DFT results

[r2SCAN molecular dynamics] adsorbate-free W(110), one impact of a neutral 25 eV Xe atom, incidence: normal, impact parameters: 0.87 Å (first-layer W) and 0.84 Å (W, 2.1 Å deep), slab temperature: 0 K, depth origin: topmost host atom, positive downward (remark: one trajectory, not a mean): nearest-neighbor distance of the projectile at t = 60.8 fs = 1.96 Å, nearest-neighbor distance of the projectile at t = 89 fs = 2.34 Å, nearest-neighbor distance of the projectile at t = 137.9 fs = 3.17 Å, nearest-neighbor distance of the projectile at t = 161.4 fs = 3.62 Å, nearest-neighbor distance of the projectile at t = 184.9 fs = 4.06 Å, nearest-neighbor distance of the projectile at t = 231.8 fs = 5.06 Å
[r2SCAN molecular dynamics] amorphous Al2O3 bearing F, in a rearranged configuration, one impact of a neutral 50 eV Ar atom, incidence normal to the surface, impact site 0.1 Å from the uppermost Al atom, passing 0.84 Å from F sitting 1.3 Å above the top and 0.10 Å from Al sitting at the top, target at 0 K, depths relative to the host's topmost atom, positive down (remark: one trajectory, not a mean; a learned potential made the glass): nearest-neighbor distance of the projectile at t = 36.5 fs = 2.04 Å, nearest-neighbor distance of the projectile at t = 51.8 fs = 2.22 Å, nearest-neighbor distance of the projectile at t = 70.7 fs = 2.17 Å, nearest-neighbor distance of the projectile at t = 116 fs = 3.49 Å, nearest-neighbor distance of the projectile at t = 138 fs = 3.83 Å
[r2SCAN molecular dynamics] Br-passivated 2×1 Si(100) surface with each dimer atom capped by a single Br, one impact of a neutral 5 eV F atom, incidence normal to the surface, impact site 0.1 Å from the uppermost Si atom, passing 0.77 Å from Br sitting 2.1 Å above the top and 0.10 Å from Si sitting at the top, target at 0 K, depths relative to the host's topmost atom, positive down (remark: one trajectory, not a mean): nearest-neighbor distance of the projectile at t = 51.2 fs = 2.32 Å, nearest-neighbor distance of the projectile at t = 62 fs = 1.91 Å, nearest-neighbor distance of the projectile at t = 73.6 fs = 1.81 Å, nearest-neighbor distance of the projectile at t = 85.1 fs = 2.16 Å, nearest-neighbor distance of the projectile at t = 107.8 fs = 3.17 Å, nearest-neighbor distance of the projectile at t = 119.3 fs = 3.73 Å